DFT results

Formula; Theory; Remark; Result
SiSrOxNy glass (Si:Sr = 85:15, O:N = 48:52); r²SCAN+rVV10; a learned potential made the glass; "dens. 3.044 g/cm³; modulus of elasticity 124 GPa; ⟨CN_cation⟩ 4.46; mean bond length ⟨d⟩ 1.934 Å; per-atom formation energy -1.99 eV/atom"
Ge0.14Se0.8S0.06 glass; r²SCAN with HSE06's shift; a learned potential made the glass; index of refraction (n) for 1550 nm light 2.470
C-H-B glass (24 at.% H and 15 at.% B, balance C, ρ = 2.814 g/cm³); r²SCAN with HSE06's shift; "a learned potential made the glass; this method failed a lab check: refractive index"; index of refraction (n) for 633 nm light 2.613
amorphous Si58H42 at 1.839 g/cm³; r²SCAN with HSE06's shift; "a learned potential made the glass; this method failed a lab check: refractive index"; index of refraction (n) for 633 nm light 3.116
HfSrOxNy glass (Hf:Sr = 58:42, O:N = 65:35); r²SCAN+rVV10; a learned potential made the glass; "dens. 7.280 g/cm³; modulus of elasticity 98.7 GPa; ⟨CN_cation⟩ 5.71; mean bond length ⟨d⟩ 2.324 Å; per-atom formation energy -2.79 eV/atom"
SiYCaSrOxNy glass (Si:Y:Ca:Sr = 78:9:7:6, O:N = 83:17); r²SCAN+rVV10; a learned potential made the glass; "dens. 2.874 g/cm³; modulus of elasticity 75.7 GPa; ⟨CN_cation⟩ 4.45; mean bond length ⟨d⟩ 1.885 Å; per-atom formation energy -2.74 eV/atom"
amorphous Ti44La22Si20Hf14 oxide; r²SCAN with HSE06's shift; a learned potential made the glass; "calculated Tauc gap 4.50 eV; index of refraction (n) for 633 nm light 2.045"
La0.53Te0.47O1.735 glass; r²SCAN with HSE06's shift; a learned potential made the glass; "calculated Tauc gap 3.82 eV; index of refraction (n) for 633 nm light 2.046"
Ta0.76B0.24 glass; r²SCAN; a learned potential made the glass; "dens. 14.96 g/cm³; mean number of nearest neighbours 11.9; mean bond length ⟨d⟩ 2.805 Å; per-atom formation energy -0.104 eV/atom"
Zr0.53Si0.47O2 glass; r²SCAN; a learned potential made the glass; static dielectric constant ε0 11.3
AlSiCaOxNy glass (Al:Si:Ca = 46:42:12, O:N = 83:17); r²SCAN; a learned potential made the glass; static dielectric constant ε0 7.26
SiBOxNy glass (Si:B = 79:21, O:N = 71:29); r²SCAN; a learned potential made the glass; static dielectric constant ε0 4.83